Within r2SCAN+rVV10, HgSb2S4 (C2/m) is found to have a valence-band density-of-states effective mass of 3.4 m₀, a NV (300 K) of 1.6e+20 cm⁻³ and an energy separation ΔE to the next valence band of 0.07 eV. Au4InAl (C2/m) was studied in DFT-r2SCAN, where its Au 5d PDOS per atom integrated over occupied states equals 9.7, its occupied Au 5d band center relative to the Fermi level equals -4.93 eV, its In 5s PDOS per atom integrated over occupied states equals 1.3, its occupied In 5s band center relative to the Fermi level equals -6.06 eV, its In 5p PDOS per atom integrated over occupied states equals 2.3 and its occupied In 5p band center relative to the Fermi level equals -4.27 eV. BaSrAu2P2 (P-3m1) was studied in DFT-r2SCAN, where its interband ε2 at 3 eV equals 10 and its interband ε2 at 5 eV equals 7.4. Bi2O3 (P21/c) was studied in DFT-r2SCAN, where its formation energy from the elements equals -1.27 eV per atom. In the lab, Bi2O3 (monoclinic, P21/c) shows a formation enthalpy of -574 kJ/mol (298 K). Within DFT-r2SCAN, La2FeCuN (P4/mmm) is found to have an unscreened free-electron (Drude) plasma energy of 3.16 eV, a lowest plasmon excitation energy of 11.46 eV, a solar absorptance of an opaque sample of 47 %, a luminous transmittance of a 10 nm thick film of 31 %, a spectral width of the indefinite-permittivity range of 0.00 eV and a mean ε2 over 800–2500 nm (interband only, no Drude term) of 30. Within DFT-r2SCAN, LiSb3O8 (P21/c) is found to have a linear pressure coefficient of Eg of 49.0 meV/GPa, a calculated V(dE_g/dV) of -7.40 eV, a calculated logarithmic volume derivative of the minimum direct bandgap of -7.40 eV and a hydrostatic bulk modulus of 151 GPa. Within DFT-r2SCAN, VIrGa (P-62m) is found to have a logarithmic volume derivative of the magnetic moment of 6.40 and a hydrostatic bulk modulus of 205 GPa. Ba2BiTaO6 (R-3) was studied in DFT-r2SCAN, where its effective mass of electrons equals 0.56 m₀. MoNi2Rh (Pnma) was studied in DFT-r2SCAN, where its reflectivity at 450 nm equals 70 %, its reflectivity at 550 nm equals 66 %, its reflectivity at 633 nm equals 65 % and its reflectivity at 650 nm equals 65 %. Na3Tl3CoF8 (R-3m) was studied in r2SCAN+U, where its shortest Co–F bond length equals 2.07 Å, its shortest Na–F bond length equals 2.30 Å and its shortest Tl–F bond length equals 2.74 Å. Within DFT-HSE06, K4Re2OCl10 (I4/mmm) is found to have a calculated direct band gap of 2.67 eV. Rb3Ta(O2)4 (I-42m) was studied in r2SCAN shifted to the HSE06 gap, where its RI at 589 nm (polarization ⊥ c) equals 1.65 and its index of refraction for c-polarized light (589 nm) equals 1.74. Within DFT-r2SCAN, Nb2PtSn (P4/mmm) is found to have a calculated band gap of 0.00 eV. Li3LaBi2 (P-3m1) was studied in DFT-r2SCAN, where its bulk modulus B equals 39 GPa. Within DFT-HSE06, Sr2CaBi2Cu2O8 (Bi2212) (I4/mmm) is found to have a maximum absolute site-projected moment within Cu spheres of 0.58 μ_B. Within DFT-r2SCAN, BaSr2Al9 (R-3m) is found to have a shear modulus of 35.8 GPa, a Young's modulus (Y) of 88.2 GPa, a transverse contraction ratio of 0.23, a calculated density of 3.41 g cm⁻³, a hydrostatic bulk modulus of 54.8 GPa and a Ranganathan–Ostoja-Starzewski anisotropy index of 0.14. Within r2SCAN+U, MgMnSnF6 (P312) is found to have a total magnetic moment per atom of 0.56 μB per atom. Within r2SCAN+rVV10, CH3EuO7S (P43) is found to have a formation energy from the elements of -1.68 eV per atom. Within DFT-r2SCAN, Y2PtCu3Ga4 (P-4m2) is found to have an interband ε2 at 3 eV of 8.1 and an interband ε2 at 5 eV of 8.7. Within DFT-r2SCAN, YTaCo2 (P4/mmm) is found to have a mean ε2 over 800–2500 nm (interband only, no Drude term) of 21. Within DFT-r2SCAN, PbAl2Ti2O8 (P-3) is found to have a V/N of 15.4 Å^3/atom. Sc6Ni5 (Immm) was studied in DFT-r2SCAN, where its spectral width of the indefinite-permittivity range equals 0.00 eV and its mean ε2 over 800–2500 nm (interband only, no Drude term) equals 38. Within r2SCAN+U+rVV10, CuMnCl6 (C2/m) is found to have a V/N of 23.2 Å^3/atom. Within r2SCAN+rVV10, KC6OF5·2H2O (C2/c) is found to have a stiffness matrix element C11 of 33.8 GPa, a stiffness matrix element C12 of 21.6 GPa, a stiffness matrix element C13 of 15.4 GPa, a stiffness matrix element C22 of 35.8 GPa, a stiffness matrix element C23 of 17.0 GPa and a stiffness matrix element C33 of 31.3 GPa. Within r2SCAN+rVV10, Rb8O3Cl2 (C2/m) is found to have an average Rb Bader charge of 0.78 e, an average O Bader charge of -1.48 e and an average Cl Bader charge of -0.88 e. Within DFT-r2SCAN, TiMnCo4 (F-43m) is found to have a logarithmic volume derivative of the magnetic moment of 0.89 and a hydrostatic bulk modulus of 171 GPa. Sr2NiPd4Ga3 (P-4m2) was studied in DFT-r2SCAN, where its Ni quadrupolar coupling constant CQ (absolute value) equals 2.97 MHz and its highest NQR transition frequency for Ni equals 1.49 MHz. Within DFT-r2SCAN, Sc3Ru2Si3 (Cmcm) is found to have a C_abs/V of a small sphere in water (400–700 nm) of 13 μm²/μm³ and a C_abs/V of a small sphere in water (700–1350 nm) of 5.6 μm²/μm³. CaPtAl4 (Pmma) was studied in DFT-r2SCAN, where its shortest Pt–Al bond length equals 2.39 Å and its shortest Ca–Pt bond length equals 2.92 Å. Within r2SCAN+rVV10, C19H18O2 (P21) is found to have a formation energy from the elements of -0.09 eV per atom. Within DFT-r2SCAN, Y5Zr3 (Cmmm) is found to have a C_abs/V of a small sphere in water (400–700 nm) of 18 μm²/μm³ and a C_abs/V of a small sphere in water (700–1350 nm) of 5.7 μm²/μm³. Rb3Y(AsO4)2 (P-3m1) was studied in DFT-HSE06, where its calculated direct band gap equals 5.89 eV and its calculated energy gap including spin-orbit interaction equals 5.76 eV.